DFT results

When a 2-atom Nb cluster on α-cristobalite SiO2(101) with 4.9 F per nm² (lowest form found, unreacted with the surface) is calculated with r2SCAN+rVV10 (remark: this method missed its lab check; rests on an intact structure that is metastable against reacting with the surface; the flat form isn't level), the average adatom–adatom binding energy per atom of the cluster, isolated-adatom reference (positive = attractive) is 2.00 eV, the reaction energy for cluster(N) → cluster(N−1) + isolated adatom, all adsorbed is 4.00 eV, the E_form per atom (vs. bulk metal) is 4.31 eV and the E_b = (E_slab + n E_atom − E_cluster/slab)/n is 2.45 eV.

When Zn_5 cluster adsorbed on Cu(100) (lowest-energy isomer identified, without surface reaction) is calculated with r2SCAN+rVV10 (remark: this method missed its lab check; a larger cell may hold a lower, longer shape), the average adatom–adatom binding energy per atom of the cluster, isolated-adatom reference (positive = attractive) is 0.14 eV, the reaction energy for cluster(N) → cluster(N−1) + isolated adatom, all adsorbed is 0.21 eV, the E_form per atom (vs. bulk metal) is -0.17 eV, the E_b = (E_slab + n E_atom − E_cluster/slab)/n is 1.86 eV and the fragmentation energy, N → 3 + 2 atoms, both fragments adsorbed is 0.18 eV.